Computed values

1. a free-standing (101) film of 6 cation layers cut from anatase (I41/amd) TiO2, 2×1 cell, bare, doped with 1 Ca for Ti and 1 O vacancy per 39 Å² cell, dopants in the middle layers: r2SCAN+rVV10 (remark: not checked against measurements) mean doping-induced bond-vector change in cation layer 1 from the surface, averaged over both faces 0.03 angstrom, mean doping-induced bond-vector change in cation layer 2 from the surface, averaged over both faces 0.06 angstrom, mean doping-induced bond-vector change in cation layer 3 from the surface, averaged over both faces 0.34 angstrom
2. a free-standing (101) film of 6 cation layers cut from tetragonal (P42/nmc) ZrO2, indexed on a 3.6 × 3.6 × 5.2 Å cell, with 2 H2O taken up on each face, doped with 2 N for O and 1 O vacancy per 45 Å² cell, dopants in the second cation layer: r2SCAN+rVV10 (remark: not checked against measurements; includes a lasting rearrangement of the host) layer-resolved mean bond-vector change on doping, cation layer 1 from the dopant side 0.86 angstrom, layer-resolved mean bond-vector change on doping, cation layer 2 from the dopant side 0.43 angstrom, layer-resolved mean bond-vector change on doping, cation layer 3 from the dopant side 0.10 angstrom, layer-resolved mean bond-vector change on doping, cation layer 4 from the dopant side 0.03 angstrom, layer-resolved mean bond-vector change on doping, cation layer 5 from the dopant side 0.01 angstrom, layer-resolved mean bond-vector change on doping, cation layer 6 from the dopant side 0.00 angstrom
3. m-HfO2 (111) slab in vacuum (P21/c, 6 cation layers), bare, doped with 2 N for O and 1 O vacancy per 49 Å² cell, dopants in the middle layers: r2SCAN+rVV10 (remark: not checked against measurements) mean doping-induced bond-vector change in cation layer 1 from the surface, averaged over both faces 0.03 angstrom, mean doping-induced bond-vector change in cation layer 2 from the surface, averaged over both faces 0.07 angstrom, mean doping-induced bond-vector change in cation layer 3 from the surface, averaged over both faces 0.27 angstrom
4. substrate-free Hf0.5Zr0.5O2 film with a thickness of 6 cation layers, cut parallel to the (100) plane of the polar Pca21 crystal, polar axis c, Hf and Zr in alternate planes, 1×2 cell, bare, doped with 1 Ta for Hf and 1 N for O per 51 Å² cell, dopants in the outermost cation layer at the face with the lower vacuum level before doping: r2SCAN+rVV10 (remark: not checked against measurements; the doped film is only metastable) mean doping-induced bond-vector change in cation layer 1 from the face with the higher pre-doping vacuum level 0.00 angstrom, mean doping-induced bond-vector change in cation layer 2 from the face with the higher pre-doping vacuum level 0.01 angstrom, mean doping-induced bond-vector change in cation layer 3 from the face with the higher pre-doping vacuum level 0.01 angstrom, mean doping-induced bond-vector change in cation layer 4 from the face with the higher pre-doping vacuum level 0.03 angstrom, mean doping-induced bond-vector change in cation layer 5 from the face with the higher pre-doping vacuum level 0.07 angstrom, mean doping-induced bond-vector change in cation layer 6 from the face with the higher pre-doping vacuum level 0.10 angstrom
5. a free-standing (001) film of 6 cation layers cut from polar orthorhombic (Pca21) HfO2, polar axis c, 1×2 cell, with 2 × (OH⁻ added on the positive face and H⁺ added on the negative face), doped with 1 Al for Hf and 1 interstitial H per 52 Å² cell, dopants in the outermost cation layer at the polarization's positive face: r2SCAN+rVV10 (remark: not checked against measurements) dopant-induced mean bond-vector change of cation layer 1 (layers counted from the polarization's positive face) 0.15 angstrom, dopant-induced mean bond-vector change of cation layer 2 (layers counted from the polarization's positive face) 0.05 angstrom, dopant-induced mean bond-vector change of cation layer 3 (layers counted from the polarization's positive face) 0.02 angstrom, dopant-induced mean bond-vector change of cation layer 4 (layers counted from the polarization's positive face) 0.01 angstrom, dopant-induced mean bond-vector change of cation layer 5 (layers counted from the polarization's positive face) 0.00 angstrom, dopant-induced mean bond-vector change of cation layer 6 (layers counted from the polarization's positive face) 0.00 angstrom